First-principles data

1. amorphous SiO2 with 2.1 OSiMe3 and 2.1 OH per nm², band of the bend of OH bonded to Si (mixed with the Si-O stretch of OH bonded to Si; motion of the slab's own bonds; one mode per cell), 1.5 nm² cell: r2SCAN+rVV10 (remark: one small patch, and a learned potential made the glass) portion of the band attributable to the stated motion 49 %